arsenopyrite-type RuSbS was studied in r²SCAN, where its mean bond length between the Ru site and its 3 nearest neighbours equals 2.357 Å.